Calculated properties

[r2SCAN meta-GGA] Ni20Mg3B6 [Fm-3m, cubic]: B-site Vzz = 0.10 ×10²¹ V/m², EFG asymmetry parameter η at the B site = 0.00, B quadrupolar coupling constant CQ (absolute value) = 0.103 MHz, highest zero-field quadrupole resonance frequency of the B nuclei = 0.051 MHz
[HSE06 hybrid DFT] V5Li3O8 [C2/m, monoclinic]: computed minimum direct band gap = 1.20 eV
[r2SCAN meta-GGA] Zn3Cs2O4 [Ibam, orthorhombic]: energy above the convex hull = 0.0 meV/atom, cohesive energy (E_coh) = 3.43 eV atom⁻¹, ρ_calc = 5.67 g/cm³
[r2SCAN meta-GGA] AlZn2Y5 [I4/mcm, tetragonal]: volume per atom = 26.0 Å3/atom
[r2SCAN meta-GGA] Cu2PdLa [Cmcm, orthorhombic]: La-site Vzz = 5.18 ×10²¹ V/m², EFG asymmetry parameter η at the La site = 0.16, La quadrupolar coupling constant CQ (absolute value) = 25.8 MHz, highest zero-field quadrupole resonance frequency of the La nuclei = 5.51 MHz, Pd-site Vzz = 10.8 ×10²¹ V/m², EFG asymmetry parameter η at the Pd site = 0.17
[r2SCAN+rVV10] Ca2LaCBi [P4/mmm]: computed band gap including spin-orbit coupling = 0.00 eV
[r2SCAN meta-GGA] Sn12Pt4Ba [Im-3, cubic]: volume per atom = 25.3 Å3/atom
[r2SCAN+U] VTi4O8 [P1, triclinic]: Ti 3d PDOS per atom integrated over occupied states = 2.1, DOS-weighted average of E − E_VBM over occupied Ti 3d states = -4.53 eV, V 3d PDOS per atom integrated over occupied states = 3.4, DOS-weighted average of E − E_VBM over occupied V 3d states = -1.83 eV, O 2p PDOS per atom integrated over occupied states = 4.9, DOS-weighted average of E − E_VBM over occupied O 2p states = -5.10 eV